- a-GaSbTeSe (atomic ratio Ga:Sb:Te:Se = 17:37:40:6): r2SCAN with HSE06's shift (remark: a learned potential made the glass; this method failed a lab check: Tauc gap, between like materials) computed Tauc gap 0.593 eV
- a-Ta–Ti–Nb–Te–O (16.1 at.% Ta, 6.7 at.% Ti, 1.8 at.% Nb, 5.8 at.% Te and 69.7 at.% O): r2SCAN with HSE06's shift (remark: a learned potential made the glass) computed Tauc gap 4.11 eV, refractive index at 633 nm 2.181
- a-Pb–Si–O (20 at.% Pb, 20 at.% Si and 60 at.% O): r2SCAN with HSE06's shift (remark: a learned potential made the glass) computed Tauc gap 3.97 eV, refractive index at 633 nm 1.950
- a-Ti–La–Ge–O (17.9 at.% Ti, 10.2 at.% La, 7 at.% Ge and 65 at.% O): r2SCAN with HSE06's shift (remark: a learned potential made the glass) computed Tauc gap 4.38 eV, refractive index at 633 nm 2.118
- a-Hf–Y–Al–Ta–O (20.9 at.% Hf, 8.4 at.% Y, 3.1 at.% Al, 2.4 at.% Ta and 65.2 at.% O): r2SCAN with HSE06's shift (remark: a learned potential made the glass) computed Tauc gap 5.28 eV, refractive index at 633 nm 2.056
- amorphous Ta72W20Ti8 oxide: r2SCAN with HSE06's shift (remark: a learned potential made the glass) computed Tauc gap 4.17 eV, refractive index at 633 nm 2.109
- amorphous tantala: r2SCAN with HSE06's shift (remark: a learned potential made the glass) computed Tauc gap 4.64 eV, refractive index at 633 nm 2.158
- a-GeSiAsTe (atomic ratio Ge:Si:As:Te = 45:10:8:37): r2SCAN with HSE06's shift (remark: a learned potential made the glass; this method failed a lab check: Tauc gap, between like materials) computed Tauc gap 0.413 eV
- amorphous Si31Ti11Te58 oxide: r2SCAN with HSE06's shift (remark: a learned potential made the glass) computed Tauc gap 3.71 eV, refractive index at 633 nm 1.992
- a-Hf–Al–Zr–O (22 at.% Hf, 6.2 at.% Al, 6.2 at.% Zr and 65.6 at.% O): r2SCAN with HSE06's shift (remark: a learned potential made the glass) computed Tauc gap 5.29 eV, refractive index at 633 nm 2.070
- a-Si–Na–O (29.6 at.% Si, 7.4 at.% Na and 63 at.% O): r2SCAN with HSE06's shift (remark: a learned potential made the glass) computed Tauc gap 6.71 eV, refractive index at 633 nm 1.490
- a-GeTeSe (atomic ratio Ge:Te:Se = 44:22:34): r2SCAN with HSE06's shift (remark: a learned potential made the glass; this method failed a lab check: Tauc gap, between like materials) computed Tauc gap 0.718 eV